Calculated properties

Li2UO3 (space group C2/m) by DFT-PBEsol → lowest optical phonon frequency at Γ (imaginary shown as negative) -41.95 1/cm
SnMn3STe3 (space group P3m1) by SevenNet-l3i5 (machine-learned potential) → lowest optical phonon frequency at Γ (imaginary shown as negative) 13.84 1/cm
LuIrAl (space group P-62m), under biaxial strain of -2.4% in the (0001) plane by DFT-PBEsol → lowest optical phonon frequency at Γ (imaginary shown as negative) 79.02 1/cm
BaNiSn2 (space group Cmcm) by DFT-HSE06 → lowest optical phonon frequency at Γ (imaginary shown as negative) 55.98 1/cm
Cr7Ga (space group I4/mmm) by MACE-MPA-0 (machine-learned potential) → lowest optical phonon frequency at Γ (imaginary shown as negative) 157.8 1/cm
Ba2CuO2Cl2 (space group I4/mmm) by MACE-MPA-0 (machine-learned potential) → lowest optical phonon frequency at Γ (imaginary shown as negative) 65.44 1/cm
BaGa2GeO6 (space group R-3) by SevenNet-l3i5 (machine-learned potential) → lowest optical phonon frequency at Γ (imaginary shown as negative) 67.24 1/cm
Ca2MgCu4Ga3 (space group P-4m2) by PET-OMat-S (machine-learned potential) → lowest optical phonon frequency at Γ (imaginary shown as negative) 39.20 1/cm
C2H4P4 (space group Cc), P = 3 GPa by HSE06+D3 → lowest optical phonon frequency at Γ (imaginary shown as negative) 45.76 1/cm
Si5C2Ge3 (space group R3m) by MACE-MPA-0 (machine-learned potential) → lowest optical phonon frequency at Γ (imaginary shown as negative) 54.70 1/cm
Mg5BeSSe5 (space group R3) by DFT-HSE06 → lowest optical phonon frequency at Γ (imaginary shown as negative) 66.12 1/cm
TiMoGe2Si2 (space group F222) by DFT-HSE06 → lowest optical phonon frequency at Γ (imaginary shown as negative) 128.7 1/cm
BaAs2O4 (space group R-3m) by MACE-MPA-0+D3(BJ) (machine-learned potential) → lowest optical phonon frequency at Γ (imaginary shown as negative) -201.3 1/cm
FeNi5 (space group P-62m) by DFT-PBEsol → lowest optical phonon frequency at Γ (imaginary shown as negative) 158.5 1/cm
Ti2Rh3 (space group Immm) by PET-MAD-S 1.6 (machine-learned potential) → lowest optical phonon frequency at Γ (imaginary shown as negative) 84.49 1/cm
TaSSe, freestanding sheet, uniaxial strain εxx = +3%, x ∥ shortest lattice vector by DFT-PBEsol → lowest optical phonon frequency at Γ (imaginary shown as negative) 158.0 1/cm
Fe2Ge4SeTe5 (space group C2/m) by SevenNet-0 (machine-learned potential) → lowest optical phonon frequency at Γ (imaginary shown as negative) 32.02 1/cm
TaNb5N6 (space group Amm2) by PET-OMat-S (machine-learned potential) → lowest optical phonon frequency at Γ (imaginary shown as negative) 157.5 1/cm
CO2 (space group Pbcn), P = 2 GPa by HSE06+D3 → lowest optical phonon frequency at Γ (imaginary shown as negative) -31.51 1/cm
Ba3CaSe4 (space group P4/mmm) by DFT (LDA) → lowest optical phonon frequency at Γ (imaginary shown as negative) 38.35 1/cm
La4Ni6Au2SiGe7 (space group I-42m) by SevenNet-0 (machine-learned potential) → lowest optical phonon frequency at Γ (imaginary shown as negative) 32.91 1/cm
Cu4Hf2Te5S (space group Cm) by MACE-MPA-0 (machine-learned potential) → lowest optical phonon frequency at Γ (imaginary shown as negative) 40.88 1/cm
TiPtSi (space group P63mc) by DFT-PBEsol → lowest optical phonon frequency at Γ (imaginary shown as negative) 96.19 1/cm
Sc2PdSi2 (space group C2/m) by PET-OMAD-S (machine-learned potential) → lowest optical phonon frequency at Γ (imaginary shown as negative) 92.49 1/cm